DFT results

Compound; Symmetry; Case; Method; Result
BaSrAu3Ge4As; Pmm2; -; r2SCAN meta-GGA; density of states within about 0.2 eV of the Fermi level 0.366 states/eV per atom
ordered CuBS1.5Se0.5; C2; 42% unlike-species pairs, C2 ordering; DFT (PBEsol); "hole mass (harmonic mean over directions) 0.633 m_e; energy relative to the C2 order with 50% unlike pairs 1.555 meV/atom"
AgSnSb; P3m1; -; PET-OMAD-S (machine-learned potential); "elastic constant C11 83.25 GPa; elastic constant C12 48.09 GPa; elastic constant C13 61.84 GPa; elastic constant C33 64.97 GPa; elastic constant C44 33.29 GPa"
β-MnB; -; -; PBEsol+DMFT; "largest lasting moment of a d shell in the paramagnet 1.135 μB; largest instantaneous moment of a d shell 2.172 μB; mass enhancement of the quasiparticles 2.843"
AgCoCaSi2; I-4m2; constrained to the CaCoCuSi2 lattice; DFT (PBEsol); "density of states within about 0.2 eV of the Fermi level 0.667 states/eV per atom; spin polarisation near the Fermi level -3.49 %; shear modulus (Hill average) 60.11 GPa; Young's modulus (Hill average) 159.7 GPa; elastic constant C11 208.8 GPa; elastic constant C12 104.3 GPa"
CuV2O6; P-1; -; HSE06 hybrid DFT; volume 13.1 Å³/atom
Sr2Co2O5; P4/mmm; -; r2SCAN meta-GGA; "density 5.500 g/cm³; mean distance to the nearest neighbour 2.070 Å; lattice constant a 3.821 Å; lattice constant c 7.715 Å; mean distance from the Co site to its 5 nearest neighbours 1.921 Å"
Ni5Zn; Cmmm; constrained to the MgNi5 lattice; rVV10; "density of states within about 0.2 eV of the Fermi level 1.310 states/eV per atom; spin polarisation near the Fermi level -62.26 %; largest spin moment on one atom 0.476 μB; magnetocrystalline anisotropy (positive for an easy axis) -0.010 meV/atom; magnetocrystalline anisotropy per volume (positive for an easy axis) -0.139 MJ/m³; orbital moment of the most magnetic element 0.040 μB"